Calculated properties

r2SCAN+D3(BJ) gives ZrTiSe$_2$Te$_2$ [#156] (ε_[11$\bar{2}$0] = +0.5%, uniaxial) an a-axis lattice constant of 3.776 angstrom, a unit-cell parameter c of 12.87 angstrom, a crystal density of 5.753 g/cm³, a mean NN distance of 2.687 angstrom, a shortest center-to-vertex distance in the Te coordination polyhedron of 2.806 angstrom and a longest Te bond length in the first coordination shell of 2.895 angstrom.
DFT-HSE06 gives Y$_2$CoGe [#38] (remark: without LO-TO splitting) a highest Γ-point phonon frequency of 229 1/cm.
PET-OMAD-S+D3(BJ) (machine-learned potential) predicts that AlSe [R-3m] (remark: without LO-TO splitting) has a highest Γ-point phonon frequency of 456 1/cm.
DFT-HSE06 gives NaScRuH$_6$ [#216] a theoretical energy band gap of 3.86 eV.
DFT-HSE06 gives Cs$_3$RbPd$_2$Te$_3$Se [#1] a theoretical energy band gap of 1.40 eV.
DFT-r2SCAN predicts that HfZrV$_2$Ge$_2$ [#107] has a lowest zone-center optical phonon frequency (negative if imaginary) of 115.5 1/cm.
r2SCAN+D3(BJ)-ATM gives La2SbSe [R-3m] (on the lattice of La2AsSe) a density of states within about 0.2 eV of the Fermi energy of 0.388 states/eV per atom and a ⟨v$_F$⟩ of 6.195 10⁵ m/s.
DFT-PBEsol gives Sr$_4$Sn$_4$AsP$_3$ [#8] a ΔE$_f$ of -0.65 eV/atom.